Calculated properties

## hydroxylated wurtzite ZnO(0001), with 5.6 bridging OH per nm², reaction O-ZnEt* + H2O2 → O-Zn(OEt)* + H2O (oxidant's insertion; following O-H* + ZnEt2 → O-ZnEt* + C2H6; the grafted Zn is bonded to one O and one OH of the surface), 1.08 nm² cell
HSE06-D3(BJ)//r²SCAN+rVV10 results
remark: not checked against measurements; a higher saddle may lie on the way; other bonds change too; the polar slab has an unscreened field; the saddle covers only a later part of the step
barrier height with respect to the start of the path: 3.84 eV
apparent barrier referenced to separated reactants: -1.63 eV

## C_i near the a-Al2O3/a-InGaZn4O7 interface, 1.3 Å into the amorphous Al2O3 from interface 2, bonded to 2 O + 1 Zn at charge +2, bonded to 1 Al + 1 In + 2 O at charge 0
TASK results
remark: one site in one model; shallow levels aren't counted; includes a wider rearrangement of the stack; its depth differs with its charge
stable charge state at the a-InGaZn4O7 VBM: 2 e
defect charge state with the Fermi level at the conduction band edge of amorphous InGaZn4O7: 0.00 e

## amorphous InGaZnO4 of low density (4.75 g/cm³), O atom (bonded to 1 In and 2 Zn; 3.52 Å from the defect) at an O vacancy holding two H (charge 0; as two H on metals; the missing O was bonded to 2 In, 1 Ga and 1 Zn; nearest metals In at 2.0 Å, Ga at 2.3 Å, Zn at 2.6 Å, In at 2.6 Å and Zn at 3.5 Å)
HSE06 on r²SCAN geometries results
remark: such values missed their lab check; a learned potential made the glass; includes a lasting rearrangement of the glass
¹⁷O QCC (C_Q): 6.24 MHz

## Cu substituting for Si at the coincidence interface of tetragonal MoSi2(110) with N-terminated TiN(111), one solute atom per 0.71 nm², matched at 4:9 surface cells, rotated by 0.1°, TiN strained by 0.9% and 0.6%
PBEsol results
remark: the same calculation in r2SCAN missed its lab check; an idealized interface, with no sites tried inside the TiN; the fracture surfaces are metastable
Rice-Wang ΔW_sep per solute, solute retained on the cleaved TiN surface (< 0 embrittling): -0.92 eV